[DFT-r2SCAN] TiIrPt₂ [No. 123]: nearest neighbours (Pt–Pt) = 2.73 Å, nearest neighbours (Ti–Ir) = 2.73 Å
[DFT-r2SCAN] Pt₉InGa₂ [No. 123]: nearest neighbours (Pt–Ga) = 2.74 Å, nearest neighbours (Pt–Pt) = 2.75 Å, nearest neighbours (Pt–In) = 2.79 Å
[DFT-r2SCAN] Zn₃Al₂ [No. 70]: nearest neighbours (Zn–Zn) = 2.66 Å, nearest neighbours (Zn–Al) = 2.67 Å
[r²SCAN+rVV10] RaSb [No. 189]: nearest neighbours (Sb–Sb) = 2.86 Å, nearest neighbours (Ra–Sb) = 3.60 Å
[DFT-r2SCAN] SrMg₁₀Pd₂ [No. 69]: nearest neighbours (Mg–Pd) = 2.78 Å, nearest neighbours (Mg–Mg) = 2.88 Å, nearest neighbours (Sr–Mg) = 3.46 Å
[r²SCAN+rVV10] (C4H10O2N)Cl·H2O [P1]: nearest neighbours (H–O) = 0.98 Å, nearest neighbours (H–N) = 1.03 Å, nearest neighbours (C–H) = 1.08 Å, nearest neighbours (C–O) = 1.21 Å, nearest neighbours (H–Cl) = 2.16 Å
[DFT-r2SCAN] Sc₈C₅ [No. 12]: nearest neighbours (Sc–C) = 2.18 Å
[DFT-r2SCAN] RbClF₄ [No. 140]: nearest neighbours (Cl–F) = 1.82 Å, nearest neighbours (Rb–F) = 2.87 Å
[DFT-r2SCAN] Na₃PtF₇ [No. 8]: nearest neighbours (Pt–F) = 1.94 Å, nearest neighbours (Na–F) = 2.09 Å
[r²SCAN+rVV10] BaTiSe3 [Cmc21]: nearest neighbours (Ti–Se) = 2.43 Å, nearest neighbours (Ba–Se) = 3.50 Å
[DFT-r2SCAN] HfAuAl2 [P4/mmm]: nearest neighbours (Au–Al) = 2.87 Å, nearest neighbours (Hf–Al) = 2.87 Å
[DFT-r2SCAN] TbFe6Ga6 [Immm]: nearest neighbours (Fe–Fe) = 2.49 Å, nearest neighbours (Fe–Ga) = 2.54 Å, nearest neighbours (Tb–Ga) = 2.86 Å
[DFT-r2SCAN] Hf₂TaNb₅ [No. 139]: nearest neighbours (Nb–Nb) = 2.83 Å, nearest neighbours (Ta–Nb) = 2.83 Å, nearest neighbours (Hf–Nb) = 2.99 Å
[DFT-r2SCAN] K₃NaMo₂O₈ [No. 164]: nearest neighbours (Mo–O) = 1.76 Å, nearest neighbours (Na–O) = 2.37 Å, nearest neighbours (K–O) = 2.53 Å
[r²SCAN+U+rVV10] Cr₂VI₆ [No. 12]: nearest neighbours (Cr–I) = 2.78 Å, nearest neighbours (V–I) = 2.83 Å
[r²SCAN+U+rVV10] ZnMn3O10 [P1]: nearest neighbours (O–O) = 1.20 Å, nearest neighbours (Mn–O) = 1.88 Å, nearest neighbours (Zn–O) = 1.88 Å
[r²SCAN+rVV10] C11H17N3O4S [P-1]: nearest neighbours (C–S) = 1.70 Å
[DFT-r2SCAN] Hf₃Cu₂Al₃ [No. 63]: nearest neighbours (Cu–Al) = 2.39 Å, nearest neighbours (Hf–Al) = 2.79 Å
[DFT-r2SCAN] Ruddlesden–Popper Na₂Gd₂Ti₃O₁₀: nearest neighbours (Ti–O) = 1.75 Å, nearest neighbours (Na–O) = 2.27 Å, nearest neighbours (Gd–O) = 2.46 Å
[r²SCAN+rVV10] Rb₃Pr₂AcTe₆ [No. 12]: nearest neighbours (Pr–Te) = 3.22 Å, nearest neighbours (Ac–Te) = 3.32 Å, nearest neighbours (Rb–Te) = 3.60 Å
[DFT-r2SCAN] YAu₂Zn₄ [No. 136]: nearest neighbours (Au–Zn) = 2.57 Å, nearest neighbours (Y–Au) = 3.09 Å
[DFT-r2SCAN] YPtCrO₆ [No. 163]: nearest neighbours (Cr–O) = 1.88 Å, nearest neighbours (Pt–O) = 1.98 Å, nearest neighbours (Y–O) = 2.29 Å
[DFT-r2SCAN] La₃Cu₃Ga [No. 63]: nearest neighbours (Cu–Ga) = 2.60 Å, nearest neighbours (Cu–Cu) = 2.61 Å, nearest neighbours (La–Cu) = 3.00 Å
[DFT-r2SCAN] Sr₂Cu₃AgAs₄ [No. 115]: nearest neighbours (Cu–As) = 2.43 Å, nearest neighbours (Ag–As) = 2.63 Å, nearest neighbours (Sr–As) = 3.28 Å
[DFT-r2SCAN] La4RuSn8 [Pmm2]: nearest neighbours (Ru–Sn) = 2.59 Å, nearest neighbours (Sn–Sn) = 2.95 Å, nearest neighbours (La–Sn) = 3.31 Å
[DFT-r2SCAN] monoclinic CsLiSO₄: nearest neighbours (S–O) = 1.47 Å, nearest neighbours (Li–O) = 1.90 Å, nearest neighbours (Cs–O) = 3.08 Å
[DFT-r2SCAN] Ca₃Ag₅ [No. 189]: nearest neighbours (Ag–Ag) = 2.85 Å, nearest neighbours (Ca–Ag) = 3.11 Å
[DFT-r2SCAN] MnNi₇As₂ [No. 139]: nearest neighbours (Ni–As) = 2.33 Å, nearest neighbours (Mn–Ni) = 2.53 Å, nearest neighbours (Ni–Ni) = 2.53 Å
[r²SCAN+rVV10] Rb4BiF [Cmcm]: nearest neighbours (Rb–F) = 2.69 Å, nearest neighbours (Rb–Bi) = 3.80 Å
[r²SCAN+rVV10] Na6ICl5 [C2/m]: nearest neighbours (Na–Cl) = 2.70 Å, nearest neighbours (Na–I) = 3.02 Å
[DFT-r2SCAN] CuScSnS₃ [No. 36]: nearest neighbours (Cu–S) = 2.27 Å, nearest neighbours (Sc–S) = 2.57 Å, nearest neighbours (Sn–S) = 2.64 Å
[DFT-r2SCAN] Ta2MnAl3 [R-3m]: nearest neighbours (Mn–Al) = 2.51 Å, nearest neighbours (Ta–Al) = 2.95 Å